Computed values

Task: estimate the rev-vdW-DF2//r2SCAN+rVV10 result for the etch step (*O)3SiF + HF(g) + H2O(g) → (*O)2SiF2 + *OH + H2O(g) (HF breaking the Si-O back bond, with H2O as the proton's relay) on a-SiO2 slab carrying 1.4 free OH per nm² of surface (at the Si that starts bonded to F at 1.58, O at 1.62, O at 1.64 and O at 1.66 Å, whose 1.66 Å bond breaks, 1.45 nm² cell) (remark: not checked against measurements; a lower adsorbed state, with the proton already passed, may exist; one patch of a glass that a learned potential made; one site of one small amorphous model; the surface is metastable, as it has a lower form).
Answer: co-adsorption energy of both molecules before reaction (negative if bound) -1.06 eV

Task: estimate the RPBE//r2SCAN+rVV10 result for the etch step (*N)2(*NH)Si(SH) + HF(g) + H2O(g) → (*N)2(*NH)SiF + H2O(g) + H2S(g) (HF replacing SH, with H2O as the proton's relay) on β-Si3N4(0001) slab capped with 6.0 NH2/nm² and 6.0 NH/nm² (1.50 nm² cell) (remark: not checked against measurements; a lower adsorbed state, with the proton already passed, may exist).
Answer: co-adsorption energy of both molecules before reaction (negative if bound) -0.53 eV

Q: What does ωB97M-V//r2SCAN+rVV10 give for the etch step (*Si)2(*SiH)SiF + HF(g) + H2O(g) → (*Si)2SiF2 + *SiH2 + H2O(g) (HF breaking the Si-Si dimer bond, with H2O as the proton's relay) on Si(100)(2×1)-H, one H atop each dimer atom (1.18 nm² cell) (remark: not checked against measurements)?
A: The co-adsorption energy of both molecules before reaction (negative if bound) is -0.77 eV, the reaction energy (from the separated reactants to the separated products) is -1.64 eV, the reaction energy (from the separated reactants to the adsorbed products, before desorption) is -1.87 eV and the desorption energy of the gaseous product is 0.23 eV.

Q: What does rev-vdW-DF2//r2SCAN+rVV10 give for the etch step (*Si)2(*SiH)GeF + HF(g) + H2O(g) → (*Si)2GeF2 + *SiH2 + H2O(g) (HF breaking the Ge-Si dimer bond, with H2O as the proton's relay) on 2×1-reconstructed Si0.5Ge0.5(100) surface, one H per dimer atom (at a site where one Ge atom starts bonded to F at 1.76, Si at 2.40, Si at 2.41, Si at 2.45 Å, 1.22 nm² cell) (remark: not checked against measurements; one random arrangement of the alloy)?
A: The co-adsorption energy of both molecules before reaction (negative if bound) is -0.90 eV, the reaction energy (from the separated reactants to the separated products) is -0.64 eV, the reaction energy (from the separated reactants to the adsorbed products, before desorption) is -0.90 eV and the desorption energy of the gaseous product is 0.26 eV.

Q: What does HSE06-D3(BJ)//r2SCAN+rVV10 give for the etch step (*Ge)(*GeH)2GeH + HF(g) + H2O(g) → (*Ge)(*GeH)GeHF + *GeH2 + H2O(g) (HF breaking the Ge-Ge chain bond, with H2O as the proton's relay) on Ge(110), with one H on each top Ge atom (1.36 nm² cell) (remark: not checked against measurements)?
A: The co-adsorption energy of both molecules before reaction (negative if bound) is -0.66 eV, the reaction energy (from the separated reactants to the separated products) is 0.70 eV, the reaction energy (from the separated reactants to the adsorbed products, before desorption) is 0.43 eV and the desorption energy of the gaseous product is 0.27 eV.